Q: What does r2SCAN give for CaSc2O4 in #63?
A: The bulk modulus K is 162 GPa.